DFT results

At the AM05 level, YZnGa3 in I4mm shows a DOS near E_F (about ±0.2 eV) of 0.203 states/eV per atom.
At the r2SCAN+rVV10 level, Sc3Ir2Ag in Cmmm (on the lattice of Sc3Ir2Cu) shows a DOS near E_F (about ±0.2 eV) of 0.468 states/eV per atom.
According to rSCAN, ZrAuZn2 in Fm-3m has a DOS near E_F (about ±0.2 eV) of 0.470 states/eV per atom and an average Fermi velocity of 4.789 10⁵ m/s.
According to DFT (LDA), Zr2PdAl3 in R-3m (+1.5% uniaxial strain along [1-100]) has a DOS near E_F (about ±0.2 eV) of 1.005 states/eV per atom.
According to DFT-PBEsol, CSi3 in Pmmn has a DOS near E_F (about ±0.2 eV) of 0.126 states/eV per atom.
According to PBEsol+SOC, Ru3Ga in I4/mmm (on the lattice of Mn3Ga) has a DOS near E_F (about ±0.2 eV) of 1.368 states/eV per atom.
At the DFT-PBEsol level, CuO in P3m1 shows a DOS near E_F (about ±0.2 eV) of 1.163 states/eV per atom.
At the DFT-r2SCAN level, BaPdZn2Al in Imm2 (at 2 GPa) shows a DOS near E_F (about ±0.2 eV) of 0.458 states/eV per atom.
At the DFT-r2SCAN level, Sr2Bi3 in Immm (on the lattice of Ba2Bi3) shows a DOS near E_F (about ±0.2 eV) of 0.436 states/eV per atom.
According to MS0, GaAsTe2 in R-3m has a DOS near E_F (about ±0.2 eV) of 0.181 states/eV per atom and an average Fermi velocity of 5.504 10⁵ m/s.
According to BLYP, LaIrAu in P-6m2 has a DOS near E_F (about ±0.2 eV) of 0.974 states/eV per atom and an average Fermi velocity of 2.498 10⁵ m/s.
According to DFT-r2SCAN, Ti6GaN in R-3 has a DOS near E_F (about ±0.2 eV) of 0.834 states/eV per atom.
At the SCAN+rVV10 level, Ba2TaSnO6 in Fm-3m shows a DOS near E_F (about ±0.2 eV) of 0.189 states/eV per atom.
At the DFT-HSE06 level, V2GaC MAX phase (-1.5% biaxial strain in the (0001) plane) shows a DOS near E_F (about ±0.2 eV) of 0.420 states/eV per atom, a strain energy of 6.449 meV per atom and a mean in-plane stress σ_∥ (positive = tensile) of -5.605 GPa.
At the rMS-RPBEl level, V5Al in Cmmm (at 5 GPa) shows a DOS near E_F (about ±0.2 eV) of 0.997 states/eV per atom.
At the optPBE-vdW level, HfMo in Cmme shows a DOS near E_F (about ±0.2 eV) of 1.086 states/eV per atom and an average Fermi velocity of 3.740 10⁵ m/s.
According to AM05, MgAl3 in I4/mmm (on the lattice of VAl3) has a DOS near E_F (about ±0.2 eV) of 0.343 states/eV per atom and an average Fermi velocity of 12.73 10⁵ m/s.
At the BEEF-vdW level, HfV5 in P-3m1 shows a DOS near E_F (about ±0.2 eV) of 1.648 states/eV per atom.
According to TM, RhCu5 in R32 has a DOS near E_F (about ±0.2 eV) of 0.463 states/eV per atom.
At the DFT (LDA) level, RhPtNiAl3 in P3m1 (-4.5% biaxial strain in the (0001) plane) shows a DOS near E_F (about ±0.2 eV) of 0.497 states/eV per atom.
At the r2SCAN+SOC level, YRhPt in Imma (on the lattice of LaRhPt) shows a DOS near E_F (about ±0.2 eV) of 0.838 states/eV per atom.
At the DFT-r2SCAN level, ordered Ba0.5Ca0.5 in Pm-3m shows a DOS near E_F (about ±0.2 eV) of 1.694 states/eV per atom, an average Fermi velocity of 2.450 10⁵ m/s, a G_Hill of 4.03 GPa, a modulus of elasticity (Hill average) of 10.81 GPa, a C11 of 12.16 GPa and a C12 of 10.97 GPa.
According to DFT-r2SCAN, V3AuCu in I4mm has a DOS near E_F (about ±0.2 eV) of 0.775 states/eV per atom, a directionally averaged bare plasma frequency of 3.553 eV, a ħω_p,ab of 3.839 eV, a Drude plasma frequency for light polarized along c of 2.895 eV, a ρ × λ (directional average) of 11.41 10⁻¹⁶ Ω m² and an in-plane ρλ product of 9.820 10⁻¹⁶ Ω m².
According to DFT-HSE06, HfCoCuAl in Pmm2 has a DOS near E_F (about ±0.2 eV) of 0.487 states/eV per atom and an average Fermi velocity of 4.808 10⁵ m/s.
At the vdW-DF3-opt1 level, NbSi4C5 in I-4 shows a DOS near E_F (about ±0.2 eV) of 0.362 states/eV per atom.
At the HSE12s level, In5Al in C2/m (remark: doubtful: it relaxed to a cell whose proportions differ from the given one's by over 8%) shows a DOS near E_F (about ±0.2 eV) of 0.383 states/eV per atom.
According to DFT-PBEsol, LaRh2Si2N in I4/mmm (+4.5% biaxial strain in the (100) plane, other dimensions held) has a DOS near E_F (about ±0.2 eV) of 0.426 states/eV per atom, a strain energy of 74.04 meV per atom and a mean in-plane stress σ_∥ (positive = tensile) of 15.20 GPa.
According to DFT-HSE06, Ru2GeZn in P4/mmm has a DOS near E_F (about ±0.2 eV) of 0.734 states/eV per atom, an average Fermi velocity of 4.721 10⁵ m/s, a G_Hill of 104.4 GPa, a modulus of elasticity (Hill average) of 268.4 GPa, a C11 of 360.5 GPa and a C12 of 162.2 GPa.
According to WC, CdRuPdIn in F-43m (on the lattice of MgRuPdIn) has a DOS near E_F (about ±0.2 eV) of 0.440 states/eV per atom and an average Fermi velocity of 4.994 10⁵ m/s.
According to DFT-PBEsol, LiBaTlSb2 in I-4m2 has a DOS near E_F (about ±0.2 eV) of 0.200 states/eV per atom, a G_Hill of 10.34 GPa, a modulus of elasticity (Hill average) of 28.26 GPa, a C11 of 53.30 GPa, a C12 of 16.46 GPa and a C13 of 29.72 GPa.
At the DFT-HSE06 level, B19 TiPd in Pmma (+2.4% biaxial strain in the (100) plane, other dimensions held) shows a DOS near E_F (about ±0.2 eV) of 0.775 states/eV per atom, an average Fermi velocity of 3.665 10⁵ m/s, a strain energy of 19.22 meV per atom and a mean in-plane stress σ_∥ (positive = tensile) of 7.735 GPa.
At the N12 level, ScPt2Zn3 in P6/mmm shows a DOS near E_F (about ±0.2 eV) of 0.573 states/eV per atom.